Calculated properties

B1WC predicts that Y(Ba) in BaLaF5 (C2/c) (substituted fraction x = 1/6) has a theoretical widest DOS gap near the Fermi level EF of 7.786 eV, a net μ_spin per cell of 1 μB and a largest local magnetic moment (spin contribution) of 0.137 μB.
TM predicts that Au2AgSn (P4/mmm) has a DOS within ~0.4 eV of EF of 0.301 states/eV per atom.